{"formula": "SrFe2As2", "sg": "I4/mmm", "case": "(100) surface, 6.0 Å film", "xc": "DFT-r2SCAN", "electron work function [eV]": 3.7}
{"formula": "NiAs-type SnCu", "case": "(10-10) facet, film thickness 3.6 Å", "xc": "DFT-PBE", "electron work function [eV]": 4.3}
{"formula": "vulcanite (CuTe)", "sg": "Pmmn", "case": "isolated sheet, 4 layers thick", "xc": "r2SCAN+D4", "electron work function [eV]": 4.6}
{"formula": "IrNiSi2", "sg": "Pmc2_1", "case": "(0 1 0) facet, film thickness 17.9 Å", "xc": "DFT-PBE", "electron work function [eV]": 4.7}
{"formula": "C54-TiSi2", "case": "(0 0 1) facet, film thickness 10.7 Å", "xc": "DFT-PBE", "electron work function [eV]": 3.7, "experiment": "TiSi2 (Fddd): work function = 3.95 eV"}
{"formula": "ZrSnTe4", "sg": "P2/m", "case": "sheet, 1 layer", "xc": "optB88-vdW", "electron work function [eV]": 5.2}
{"formula": "Sc2Ta2GaAs", "sg": "F222", "case": "(1 1 0) facet, film thickness 11.4 Å", "xc": "DFT-PBE", "electron work function [eV]": 3.6}
{"formula": "HfZrCN", "sg": "R3m", "case": "(11-20) facet, film thickness 4.9 Å", "xc": "DFT-PBEsol", "electron work function [eV]": 3.0}
{"formula": "Nb2CN", "sg": "C2/m", "case": "(0 1 0) facet, film thickness 6.3 Å", "xc": "DFT-PBE", "electron work function [eV]": 3.7}
{"formula": "NiCu", "sg": "C2/m", "case": "(0 0 1) facet, film thickness 8.4 Å", "xc": "AM05", "electron work function [eV]": 4.6}
{"formula": "WMo2", "sg": "P-3m1", "case": "(10-10) surface, 3.8 Å film", "xc": "DFT-r2SCAN", "electron work function [eV]": 4.0}
{"formula": "PtCu", "case": "film with its surfaces parallel to the (11-20) planes, around 10 Å thick, {110} surface in the parent cubic setting, substitutional Ag on the outermost Cu sites", "xc": "DFT-PBE", "electron work function [eV]": 4.6}
{"formula": "TiOCl", "sg": "Pmmn", "case": "isolated sheet, layer number N = 1", "xc": "r2SCAN+rVV10", "remark": "doubtful", "electron work function [eV]": 5.1}
{"formula": "TiAl", "sg": "P-6m2", "case": "(11-20) facet, film thickness 5.8 Å", "xc": "DFT (LDA)", "electron work function [eV]": 3.7}
{"formula": "VSe2", "case": "As substituting for Se in a sheet, 7.14% As", "xc": "DFT-PBEsol", "remark": "doubtful", "electron work function [eV]": 5.2}
{"formula": "Nb2AsP", "sg": "Pc", "case": "(010) surface, 4.8 Å film", "xc": "DFT-PBE", "electron work function [eV]": 4.6}